Computed values

With r²SCAN ΔSCF on r²SCAN+rVV10 geometries, we obtain for a surface Hf atom (bonded to 5 O, and to F of the adsorbate; 0.9 Å below the adsorbate-free surface's top heavy atom) beside intact adsorbed SF6 on bare, unpassivated (001) surface of the monoclinic polymorph of HfO₂ (surface concentration Γ = 0.95 nm⁻²) (remark: its lab check passed, but had no case like this; the surface is metastable, as it has a lower form; less sure for a transition metal in a compound) a binding energy offset of the hafnium 4f7/2 photoemission peak from the substrate's own peak of 0.11 eV, an initial-state contribution to the substrate-referenced hafnium 4f7/2 binding-energy shift of -0.06 eV and a Hf 4f7/2 final-state shift vs. the substrate line of 0.17 eV.